With LDA, we obtain for NaSrInF6 [P312, trigonal] (at 7.5 GPa) a V/N of 13 A^3/atom.
With r²SCAN, we obtain for ordered In2.5Ga0.5S4 [I-4, tetragonal] (at 4 GPa) a lowest optical phonon frequency at Γ (imaginary shown as negative) of -37.79 cm-1.
Calculations on Ag2SrGeCl6 [R3, rhombohedral] with r²SCAN yield a lowest optical phonon frequency at Γ (imaginary shown as negative) of 34.13 cm-1, an ε_∞ (isotropic average) of 3.651, a n_avg (long-wavelength limit, mean over directions) of 1.911 and an extraordinary minus ordinary refractive index of -0.035.
With PET-MAD-S 1.6 (machine-learned potential), we obtain for KMgPCl6 [P312, trigonal] a V/N of 27 A^3/atom.
With PBEsol, we obtain for Ba3FeBi2O9 [P-3m1, trigonal] (applied [11-20]–[1-100] shear of +6.75%) a total magnetic moment per atom of 0.2 μB per atom.
With SOGGA11, we obtain for LiNi2AsP [Cmcm, orthorhombic] a near-Fermi-level density of states (DOS, window half-width ≈ 0.4 eV) of 0.596 states/eV per atom and a LiNi2P2–LiNi2As2 mixing energy (I4/mmm endmembers as reference) of 7.310 meV atom⁻¹.
With HSE06, we obtain for SiC [P3m1, trigonal] a calculated min. direct gap of 3.860 eV. As measured, SiC (3C, F-43m) has a smallest direct gap of 6.0 eV (298 K).
Calculations on ScNiGe [P-62m, hexagonal] with PBEsol yield a lowest optical phonon frequency at Γ (imaginary shown as negative) of 94.62 cm-1, a ρ_ab (phonon-limited, 300 K) of 38.86 micro-ohm cm, a c-axis ρ_e-ph at 300 K of 18.11 micro-ohm cm, an EPC constant λ of 0.285 and an electron mean free path at 300 K of 5.875 nm.
Calculations on ScInW2O8 [P-3m1, trigonal] (at 8 GPa) with PBEsol yield a static dielectric constant ε_0 of 11.
With HSE06, we obtain for SrSnBr6 [Fm-3m] a calculated energy gap of 1.9 eV.
Calculations on YCuGa2Al4 [P4/mmm, tetragonal] with MACE-MPA-0 (machine-learned potential) yield an elastic modulus C44 of 51.53 GPa, a VRH Poisson's ratio of 0.279, a longitudinal acoustic velocity (polycrystalline average) of 5.744 km s⁻¹, a v_t (polycrystal) of 3.181 km s⁻¹ and a θ_D^el of 403.9 K.
With PBEsol, we obtain for BaCaW2S8 [I-4, tetragonal] a hole effective mass (harmonic mean over directions) of 1.422 m0 and a highest Γ-point phonon frequency of the simulation cell of 473.9 cm-1.
With r²SCAN, we obtain for Si2Se3S [C2] a V/N of 25 A^3/atom.
Calculations on CaCoPtO6 [P312, trigonal] with r²SCAN (remark: doubtful: two programs disagree under PBEsol) yield a largest single-site spin moment (m_max) of 0.931 μB.
With PBEsol, we obtain for CsHO [Cmc21, orthorhombic] ((001) biaxial strain, ε = +3%) a static dielectric constant ε_0 of 14.
With PET-MAD-S 1.6+D3(BJ) (machine-learned potential), we obtain for Ga2Al2TeSe5 [P1, triclinic] a V/N of 26 A^3/atom.